Ta$_{2}$O$_{5}$ in C2/m, monoclinic, +2% biaxial strain in the (100) plane, other dimensions held / DFT-HSE06 / calculated VBM–CBM gap 4.09 eV [expt.: Ta2O5 (phase not stated): band gap = 4.0 eV (n-type)]
Be$_{2}$Zn$_{2}$STe$_{3}$ in Pmm2, orthorhombic / MS-PBEl / calculated min. direct gap 1.859 eV